Task: estimate the PBEsol result for the (11-20) surface plane of rhombohedral Zr2GaN [R3m, No. 160] (8.1 Å film).
Answer: work function φ 3.05 eV

Task: estimate the HSE06 result for the (11-20) surface of CdZn2S2Te [P3m1] (10.2 Å film).
Answer: surface energy per unit area 0.26 J/m^2

Task: estimate the vdW-DF result for tetragonal LaVNiP2 [I-4m2, No. 119] (remark: doubtful: it includes the strain energy of another functional's geometry).
Answer: E_f -0.94 eV per atom

Task: estimate the BEEF-vdW result for a neutral Fe vacancy (next to 2 Co, 2 Fe, 6 Ni and 2 Pt) in Fe3CoPtNi3 [Fmmm] (32-atom cell).
Answer: electronic DOS in a window of about ±0.4 eV centered on the Fermi energy 0.902 states/eV per atom, spin polarization near EF -51.53 %, net spin magnetisation per cell 45.13 Bohr magnetons and largest on-site spin moment 2.781 Bohr magnetons